DFT results

triclinic ScPSe2S2 [P-1, #2]; r2SCAN+rVV10; out-of-plane distance between a layer's outermost nuclei 4.89 Å; interlayer distance in the bulk crystal 6.81 Å; shortest interlayer contact distance d_min 3.58 Å
brannerite-type MgV2O6 [C2/m], V on Mg's site; HSE06; E(+/0) - E_VBM 3.21 eV; E_CBM - E(+/0) 0.95 eV
trigonal BaCa(CO3)2 (10-10) [P321, #150], O termination above O and Ca; r²SCAN; outward relaxation of surface O atoms relative to the slab center -0.21 Å
triclinic C4H14MnN8O6 (1 2 1) [P-1, #2], O termination above H, from the bulk band edges; r2SCAN+rVV10; ionisation energy 5.30 eV